Simulation summary

SnP2Se6 [#146], carriers: holes | HSE06 without spin-orbit coupling, at 300 K | hole density-of-states effective mass (HSE06, no SOC) 3.74 m_0